DFT results

Crystal & Space group & Case & Functional & Remark & Result \\
\hline
magnesium metaborate & I$\bar{4}$ & - & HSE06 & - & calculated VBM–CBM gap 8.59 eV \\
indium gallium telluride InGaTe$_5$ & I$\bar{4}$ & temperature: 300 & derived from AMSET without the carriers' screening of phonons (r2SCAN's bands fitted to HSE06's, with spin-orbit coupling), and from the phonons' Boltzmann equation (r2SCAN+rVV10) & - & peak n-type ZT at 600 K with the lattice thermal conductivity scaled from 300 K 1.04 \\
KTh$_2$Si$_6$N$_{11}$ & P4bm & - & r2SCAN & - & rigidity modulus 92 GPa; elastic modulus 230 GPa \\
Zr5Pb2Te & Cmcm & - & r2SCAN+rVV10 & - & magnetic moment 0.00 μB/atom \\
GaAl4Sb5 & Imm2 & (010) surface & r2SCAN+rVV10 & - & surface energy 0.72 J/m2 \\
MoAs2Te2 & P3m1 & wavelength: 630, thickness: 500, diameter: 5, bias: 0, gap: HSE06, bands: semilocal & HSE06, with r2SCAN's spin-orbit correction & - & calculated energy gap of the photodiode's absorbing layer 0.94 eV \\
orthorhombic lutetium tungstate & - & - & r2SCAN & - & D$_{calc}$ 5.29 g/cm3; energy relative to competing phases -5 meV atom⁻¹; cohesive energy E$_c$ 6.75 eV/atom \\
Al$_6$As$_4$O$_{15}$ & C2/c & - & r2SCAN & - & D$_{calc}$ 3.61 g/cm3; cohesive energy E$_c$ 5.49 eV/atom \\
ordered In$_{0.25}$Ga$_{0.75}$S & P2$_1$/m & - & HSE06 & - & calculated minimum direct band gap 2.41 eV \\
difluorochlorine(III) tetrafluoroborate & Amm2 & (122) facet & r2SCAN+rVV10 & perhaps lowered by a distortion & surface energy 0.16 J/m2 \\
Cd$_2$PCl & I$\bar{4}$2d & - & r2SCAN+rVV10 & - & orientation-averaged dn/dp 9.36 10⁻³ per GPa; max. AOFM for longitudinal acoustic waves 10.79 10⁻¹⁵ s³/kg; largest Brillouin scattering figure of merit n⁷p²/ρv 257.3 10⁻⁹ m² s/kg \\
scandium niobium nitride ScNb$_3$N$_3$ & Pm$\bar{3}$m & spin-orbit: if heavy & r2SCAN & - & ω$_{log}$ (r2SCAN, with any SOC correction) 26.5 meV; intrinsic London penetration depth from r²SCAN, with any correction for spin-orbit coupling 47 nm; clean-limit coherence length (r2SCAN, with any SOC correction) 324 nm; superconducting gap variation across the Fermi surface (r2SCAN, SOC-corrected where applicable) 83 %; λ$_{ep}$⟨(ħω)²⟩ in r²SCAN, including any correction for spin–orbit coupling 685 meV² \\
intermetallic La$_3$TiBi$_5$ & P6$_3$/mcm & - & r2SCAN & - & energy relative to competing phases -1 meV atom⁻¹; electronic DOS g(E$_F$) 0.33 per eV per atom \\
Mg$_3$CdZn$_4$Si$_6$As$_{12}$S$_2$ & R3 & - & r2SCANh & - & calculated minimum direct band gap 2.21 eV; D$_{calc}$ 4.20 g/cm3 \\
thallium cadmium niobium oxide Tl$_4$CdNb$_2$O$_8$ & P$\bar{1}$ & - & r2SCAN with independent particles and HSE06's gap & - & V$_d$ 14.9; variation of the optical absorption onset with polarisation 0.42 eV; ε$_∞$ (IPA) 4.35; photovoltaic efficiency limit for an absorber thickness of 500 nm 1.1 %; α(589 nm) 0.00 per μm \\
scandium molybdenum carbide Sc$_2$Mo$_2$C$_3$ & C2/m & - & r2SCAN & - & magnetic moment 0.00 μB/atom \\